DFT results

1. Ga₂O(PO₄) in P1̄, #2: DFT-r2SCAN occupation n_4s per Ga atom 0.7, barycentre of the filled part of the Ga 4s band referenced to the valence band edge E_v -5.75 eV, occupation n_4p per Ga atom 0.9, barycentre of the filled part of the Ga 4p band referenced to the valence band edge E_v -4.11 eV, occupation n_3p per P atom 1.1, barycentre of the filled part of the P 3p band referenced to the valence band edge E_v -6.15 eV
2. C36 NbZn2 in P63/mmc: DFT-r2SCAN average imaginary part of the interband relative permittivity (800–2500 nm) 48
3. Ba₄GaBi₈ in Pmm2, #25: r²SCAN+rVV10 DOS-weighted average of E − E_F over occupied Bi 6s states -10.68 eV, occupation n_6p per Bi atom 3.7, DOS-weighted average of E − E_F over occupied Bi 6p states -2.21 eV
4. C₂₂H₁₉NOSe in P1, #1: r²SCAN+rVV10 elastic stiffness constant C45 0.2 GPa, elastic stiffness constant C46 0.3 GPa, elastic stiffness constant C56 -0.1 GPa
5. HfZr₃N in Cm, #8: DFT-r2SCAN plasma energy 1.43 eV, square root of the mean-square Fermi velocity 2.11 ×10⁵ m/s, ρλ 56.7 ×10⁻¹⁶ Ω m², plasma frequency along the direction where it is lowest 1.13 eV, max. plasma freq. 1.83 eV, best-axis ρλ 37.3 ×10⁻¹⁶ Ω m²
6. Rb₁₂NpO₇ in R3̄, #148: r²SCAN+rVV10 occupation n_2p per O atom 5.0, DOS-weighted average of E − E_F over occupied O 2p states -2.85 eV
7. LuMn2 in Cmcm: DFT-r2SCAN (remark: metallic, and in good metals electrons carry most of the heat) K/μ 1.13, longitudinal sound velocity v_L 3.87 km s⁻¹, v_t 2.47 km s⁻¹, average sound velocity 2.71 km s⁻¹, Debye characteristic temperature 306 K, κ_min 0.71 W/m·K
8. Y₈P₃Te₄S in R3̄m, #166: r²SCAN+rVV10 modulus of rigidity (G) 50.9 GPa, Young modulus 126 GPa, Poisson's ratio 0.23, mass per unit volume 5.49 g/cm³, K 78.7 GPa, elastic anisotropy (universal index) 0.83